Crystal; lab value; Method; Crystal density [g/cc]; Energy above the convex hull of competing phases [meV per atom]; Cohesive energy of the solid [eV per atom]
high-temperature hexagonal BaAl₂O₄; BaAl2O4 (P63): density = 3.99 g/cm³; DFT-r2SCAN; 4.07; -20; 6.26